[r2SCAN meta-GGA] polar orthorhombic hafnium oxide in No. 29, H-Ta pair (H_i–Ta_Hf): transition level (+2/0) above Ev = 2.95 eV, acceptor level (0/-1) above Ev = 4.07 eV, double acceptor level (-1/-2) above Ev = 4.28 eV, triple acceptor level (-2/-3) above Ev = 4.44 eV